HSE06-D3(BJ)//r2SCAN+rVV10 with a ωB97M-V cluster correction gives the reaction O-H* + AlHMe2 → O-AlMe2* + H2 (first ligand exchange) on hydroxylated α-cristobalite SiO2(101) (single silanols, 4.9 OH/nm²) (1.63 nm² cell) (remark: not checked against measurements) a reactant Ead (negative for exothermic adsorption) of -1.34 eV, an overall reaction energy ΔE (isolated reactants → isolated products) of -2.15 eV, a reaction energy ΔE from non-interacting reactants to adsorbed products, desorption not included of -2.20 eV and a gaseous product desorption energy of 0.05 eV. HSE06-D3(BJ)//r2SCAN+rVV10 predicts that the etch step Cl2(g) → Cl (on its neighbour Si) + Cl (on the site's own Si), with the surface's Si-Si (the named bond) parted (the first reaction of Cl2 near the Si-Si dimer bond of (*Si)2(*SiH)SiH) on mono-H-terminated Si(100)-(2×1) (one H bonded to each dimer atom) (1.18 nm² cell) (remark: not checked against measurements) has a binding energy of the reactant on the surface before reaction (negative if bound) of -0.23 eV and a reaction energy ΔEr from the isolated reactants to the product of -3.49 eV.